DFT results

We ran DFT (PBEsol) on rhombohedral In3Ga2P5 in R-3m and found that its cell volume per atom is 18.8 Å³/atom.